compound & space group & case & method & remark & result \\
\hline
AlCl2⁻ formation through loss of neutral NCO in DEA to gaseous AlCl2(NCO) & - & - & r²SCAN-D4//ωB97X-D3(BJ) & not checked against measurements & thermochemical threshold energy at 0 K 2.90 eV \\
neutral Fe atom interacting with a neutral Rh atom in vacuum & - & lowest state identified, atoms colliding head-on, vs. initial relative kinetic energy & scalar-relativistic MP2 & not checked against measurements; far from CCSD(T), as second order isn't enough & distance of closest approach (at 10 eV) 1.356 Å; distance of closest approach (at 30 eV) 1.216 Å \\
gaseous MoH(CO)4 & - & name: tetracarbonylhydridomolybdenum & ωB97X-D3(BJ) & - & lowest Hirshfeld spin population on one carbonyl ligand 0.02; highest Hirshfeld spin population on one carbonyl ligand 0.15 \\
SiH on Ni-terminated delta-Ni$_{2}$Si(100), cell setting b < a < c & - & slab cell with a surface area of 1.05 nm² & RPBE//rev-vdW-DF2 & not checked against measurements; the surface itself rearranges; at best metastable in rev-vdW-DF2 & mean formation energy per adsorbate (17.2 per nm², against SiH4(g) and H2(g)) 0.25 eV \\
the gas-phase oxidative addition Pt(CH3)2(cod) + H2 → PtH2(CH3)2(cod) & - & cod: 1,5-cyclooctadiene & transition-state theory with Eckart tunneling on ωB97M-V//ωB97X-D3(BJ) & this method missed its lab check on rates; may be far slower at low pressure & log10 of the reaction probability per collision (100 °C, high-pressure limit) -18.4; log10 of the reaction probability per collision (200 °C, high-pressure limit) -15.3; log10 of the reaction probability per collision (300 °C, high-pressure limit) -13.3; log10 of the reaction probability per collision (400 °C, high-pressure limit) -11.9 \\
precursor complex for gas-phase conversion of HF and Si(OCH$_{3}$)(OSiH$_{3}$)$_{3}$ into CH$_{3}$OH and SiF(OSiH$_{3}$)$_{3}$ & - & singlet; second reactant: a molecular model of a methoxy group; surface modeled: silica & ωB97X-D3(BJ) & - & entropy at 298 K and 1 bar relative to the separated reactants -128.6 J/(mol K); total Hirshfeld charge on the first reactant's atoms -0.10 e \\
gaseous LaH3 & - & name: lanthanum trihydride & binary-encounter-Bethe (BEB) theory on Hartree-Fock orbitals with an ωB97M-V threshold & not checked against measurements; Hartree-Fock's electronic state may differ from DFT's & electron-impact ionization rate coefficient (Maxwellian electrons, kT = 2 eV) 7.8e-16 m³/s; electron-impact ionization rate coefficient (Maxwellian electrons, kT = 3 eV) 4.8e-15 m³/s; electron-impact ionization rate coefficient (Maxwellian electrons, kT = 5 eV) 2.3e-14 m³/s; electron-impact ionization rate coefficient (Maxwellian electrons, kT = 10 eV) 8.5e-14 m³/s \\
near-interface V_O, monoclinic HfO$_{2}$(001) on amorphous SiO$_{2}$ & - & 0.5 Å into the monoclinic HfO2 from interface 2, at a site bonded to 2 Hf + 1 Si & r2SCAN & one site in one model; the same calculation in HSE06 missed its lab check & effective correlation energy U (charge -1) 0.59 eV \\
gaseous Ta(OH)4 & - & name: tetrahydroxotantalum & ωB97M-V//ωB97X-D3(BJ) & - & Ta 5d share of the extra electron's orbital in the relaxed anion 60 %; Ta 6s share of the extra electron's orbital in the relaxed anion 36 %; root-mean-square radius of the extra electron's orbital in the relaxed anion 1.8 Å \\
nickel monosilicide & Pnma & suspended 1.5 nm diameter [100]-oriented nanowire, longitudinal transport at 300 K, one 76-atom Ni$_{38}$Si$_{38}$ unit per period & r2SCAN & not checked against measurements; the k-mesh may miscount a channel & ballistic conductance 7.56 G₀; ballistic conductance per cross-sectional area 0.332 ×10¹⁵ S/m²; ratio to the bulk's ballistic conductance per area 0.512; ratio to the bulk's conductivity (at the same constant relaxation time) 0.342 \\
the reaction Mo(NH2)(OH)* → Mo(H2O)(NH)* on Mo/N-terminated β-Mo2N(001) & - & - & harmonic transition-state theory on optB88-vdW//rev-vdW-DF2 & the same calculation in rev-vdW-DF2 missed its lab check on barriers; the program warned about an electronic state & log10 of the forward rate constant in s⁻¹ (200 °C) -7.7; log10 of the forward rate constant in s⁻¹ (300 °C) -3.9; log10 of the forward rate constant in s⁻¹ (400 °C) -1.3 \\
O-site vacancy in an amorphous InGaZnO$_{4}$ model cooled at 3 K/ps & - & 168-atom model no. 1, E$_{F}$ = E$_{CBM}$, chemical potential from ½O$_{2}$ & r2SCAN & a learned potential made the glass; not checked against measurements; corrected for the glass's own relaxation & formation energy at the most stable site (charge +2) 1.91 eV \\
B2H6 adsorbed on bare bixbyite In2O3(111) & - & coverage 0.56 per nm², reacted: split into 2 × BH2 (on O) and H2 (unbound), 4 B-H bonds opened and 1 H-H bond formed & RPBE-D3//r²SCAN+rVV10 & not checked against measurements; electrons probably enter the slab's conduction band, so it's sensitive to the cell and method; other products may be lower & reactive adsorption energy from the gas (negative if exothermic) -2.06 eV \\
(0001) surface of β-Si$_{3}$N$_{4}$ bearing 6.0 NH$_{2}$ and 6.0 NH per square nanometer & - & band of the scissor of NH2 bonded to Si (one mode per cell) at the reacting site before the step N-H* + SiH2I2 → N-SiH2I* + HI, 1.5 nm² per periodic cell & r²SCAN+rVV10 & not checked against measurements & infrared intensity (per cell, field normal to the surface) 30 km/mol \\
the gas-phase dissociative electron attachment e⁻ + InMe(OiPr) → InMe⁻ + OiPr & - & - & B2GP-PLYP-D3(BJ)//ωB97X-D3(BJ) & not checked against measurements & thermochemical threshold energy at 0 K 1.85 eV \\
gas-phase dissociative electron attachment e⁻ + Y(OMe)3 → Y(OMe)2⁻ + OCH3 & - & - & ωB97M-V//ωB97X-D3(BJ) & not checked against measurements & thermochemical threshold energy at 0 K 3.95 eV \\
Ir & Fm-3m & in shear on (111) along [1-10], other stresses relaxed & RPBE & the same calculation in r2SCAN missed its lab check; in r2SCAN an instability sets in before the peak & ideal shear strength (first peak of the true stress) 19.9 GPa \\
Heusler Ni$_{2}$TaAl & - & - & r²SCAN+SOC & not checked against measurements; the lattice has imaginary phonons at 295 K in one or more functionals & Fermi surface area summed over both spins 25.5 Å⁻²; mean Fermi velocity 4.27 ×10⁵ m/s; density of states at the Fermi level 0.512 states/(eV atom) \\
a-Al$_{2}$O$_{3}$ (7.2 OH/nm²) & - & reaction Mo(CO)6 → Mo(CO)5* + CO at a full inhibitor layer of ethanol (bound by EtOH + OH* → C2H5O* + H2O; 5.4 per nm²), less one molecule per cell,, 10 Pa gas pressure, 1.11 nm² cell & transition-state theory on rev-vdW-DF2//r²SCAN+rVV10 & not checked against measurements; an unconfirmed saddle; one patch of a glass that a learned potential made; the slab has a lower form; with estimated vibrations & log10 of the rate constant of the reaction from the adsorbed state in s⁻¹ (250 °C) -18.3 \\
ZnO(10-10) (wurtzite, P6_3mc, bare surface) & - & ligand transfer O* + NbCl5 → O-NbCl4* + Cl*, which hands Cl to a top Zn atom (originally bonded to 3 O), 1.34 nm² slab cell & transition-state theory on ωB97M-V//r²SCAN+rVV10 & not checked against measurements; a higher saddle may lie on the way & log10 of the rate constant of crossing the barrier in s⁻¹ (from the adsorbed state, 150 °C) 10.9; log10 of the rate constant of crossing the barrier in s⁻¹ (from the adsorbed state, 250 °C) 11.3; log10 of the rate constant of crossing the barrier in s⁻¹ (from the adsorbed state, 350 °C) 11.6 \\
Al surface vacancy on Al/Zr-terminated L1_2-Al$_{3}$Zr(100) & - & unreconstructed, termination with the lowest surface energy & PBEsol & not checked against measurements & effective formation energy (against the bulk, stoichiometric crystal at 300 °C) 1.68 eV \\
interfacial Mn in the Ir(111)/SiO$_{2}$(0001) coincidence interface (crystalline SiO$_{2}$, α-quartz structure, O-terminated) & - & most stable interstitial site, one solute atom per 0.83 nm², matched at 13:4 surface cells, rotated by 13.9°, SiO$_{2}$ strained by -0.4% and -0.4% & r2SCAN & not checked against measurements; an idealized interface, with no sites tried inside the SiO2; the partner has distorted; an atom of the other material was displaced & segregation energy from a substitutional site in bulk Ir (negative if bound) -1.75 eV \\
MoO(OH)Br$_{2}$ adsorbate on the Si termination of hexagonal MoSi$_{2}$(10-11) & - & - & rev-vdW-DF2 & - & longest Mo-O bond length within the adsorbate 2.21 Å; O-H bond length within the adsorbate 0.98 Å \\
cubic gallium arsenide & - & oxygen in an interstitial position (O$_{\mathrm{i}}$), defects of charge -2 at 1 × 10²⁰ cm⁻³, no scattering by free electrons or holes & PBEsol (partly with r²SCAN force constants) + T-matrix and Boltzmann transport & the same calculation in r2SCAN missed its lab check on dopants that give free carriers; the defect's scattering is probably a little low & mean phonon-defect scattering rate from the force-constant change alone (0.5 THz) 0.077 ns⁻¹; mean phonon-defect scattering rate from the force-constant change alone (1 THz) 1.5 ns⁻¹; mean phonon-defect scattering rate from the force-constant change alone (1.5 THz) 17 ns⁻¹; mean phonon-defect scattering rate from the force-constant change alone (2 THz) 84 ns⁻¹; mean phonon-defect scattering rate from the force-constant change alone (3 THz) 56 ns⁻¹; mean phonon-defect scattering rate from the force-constant change alone (4 THz) 54 ns⁻¹ \\
the gas-phase dissociative electron attachment e⁻ + InMe(OEt) → In(OEt) + CH3⁻ & - & - & B2GP-PLYP-D3(BJ)//ωB97X-D3(BJ) & not checked against measurements & thermochemical threshold energy at 0 K 0.58 eV \\
rutile TiO2 & P42/mnm & Ir on Ti's site & G0W0@r²SCAN + r²SCAN relaxation energies & spin-orbit coupling matters here, and is left out; less sure for a partly filled d or f shell; the host's gap is unsure; not converged with the cell's size; not checked against measurements & transition level above valence band (0/-1) 1.65 eV \\
the gas-phase abstraction SiF4 + SiH3 → SiF3 + SiH3F & - & - & transition-state theory with Eckart tunneling on PW6B95-D3(BJ)//ωB97X-D3(BJ) & - & log10 of the rate constant in cm³ molecule⁻¹ s⁻¹ (100 °C, high-pressure limit) -27.8; log10 of the rate constant in cm³ molecule⁻¹ s⁻¹ (200 °C, high-pressure limit) -24.5; log10 of the rate constant in cm³ molecule⁻¹ s⁻¹ (300 °C, high-pressure limit) -22.3; log10 of the rate constant in cm³ molecule⁻¹ s⁻¹ (400 °C, high-pressure limit) -20.8 \\
*CH$_{3}$CH$_{2}$CHC → *CH$_{3}$CHCHC + *H over Rh(111) & - & - & RPBE//rev-vdW-DF2 & not checked against measurements & reaction energy (each species adsorbed separately) 0.26 eV \\
reaction Ru(cymene)(chd)* + O* → Ru(cymene)* + cyclo[CH(O)CH2CH2CHCHCH]* on Ru(10-15) & - & chd: 1,3-cyclohexadiene, cymene: p-cymene & rev-vdW-DF2 & this method missed its lab check; the barrier may be far too high, as the path may not begin at the reactant's lowest pose & activation barrier from the separately adsorbed reactants 2.91 eV \\
dissociation of Ta(NH$_{2}$)F$_{3}$* into Ta(NH)F$_{3}$* and H* on N-terminated ε-TaN(10-11) & - & - & harmonic transition-state theory on r²SCAN+rVV10//rev-vdW-DF2 & the same calculation in rev-vdW-DF2 missed its lab check on barriers & log10 of the forward rate constant in s⁻¹ (200 °C) 2.6; log10 of the forward rate constant in s⁻¹ (300 °C) 4.4; log10 of the forward rate constant in s⁻¹ (400 °C) 5.7; log10 of the backward rate constant in s⁻¹ (300 °C, per site at unit coverages) -6.3 \\
gas-phase dissociation NHEt → MeCH=NH + H & - & parent molecule: ethylaminyl radical & B2GP-PLYP-D3(BJ)//ωB97X-D3(BJ) & not checked against measurements & bond dissociation energy at 0 K 1.08 eV \\
diffusion of the Al vacancy in bulk CsCl-type IrAl & - & - & PBEsol & not checked against measurements & migration barrier 2.45 eV \\